Simulation summary

When an inhibitor layer of bis(dimethylamino)dimethylsilane (bound by SiMe2(NMe2)2 + H* → SiC4H12N* + C2H7N) on methylated amorphous SiO₂ with 2.8 Si-CH₃/nm² and 1.4 OH/nm² (model of SiOCH) (simulation cell cross-section 1.45 nm²) is calculated with HSE06-D3(BJ)//r2SCAN+rVV10 (remark: r2SCAN+rVV10 missed its lab check on layers' densities and losses; another form might fill its gaps; one patch of a glass that a learned potential made; the slab may have a lower form), the reaction energy per added molecule (from 0 to 0.7 per nm²) is -1.21 eV and the reaction energy per added molecule (from 0.7 to 1.4 per nm²) is 0.22 eV.
When an inhibitor layer of butyltrihydroxysilane (bound by Si(nBu)(OH)3 → SiC4H11O3* + ½ H2) on pristine Cu(111) (simulation cell cross-section 1.48 nm²) is calculated with rev-vdW-DF2//r2SCAN+rVV10 (remark: r2SCAN+rVV10 missed its lab check on layers' densities and losses), the reaction energy per added molecule (from 4 to 4.7 per nm²) is -1.24 eV, the reaction energy per added molecule (from 4.7 to 5.4 per nm²) is -0.71 eV and the reaction energy per added molecule (from 5.4 to 6.1 per nm²) is 3.33 eV.
We ran r2SCAN+rVV10 on rev-vdW-DF2 geometries on an ordered monolayer of the carboxylic acid C13H26O2 (R-COOH → RCOO* + ½ H2, R = dodecyl) on bare (100)-oriented TiN surface (remark: not checked against measurements; a small difference, which magnifies errors) and found that its reaction energy per added molecule (on going from 3.20 to 3.74 per nm², negative if favourable) is -4.0 eV and its reaction energy per added molecule (on going from 3.74 to 4.48 per nm², negative if favourable) is -3.6 eV.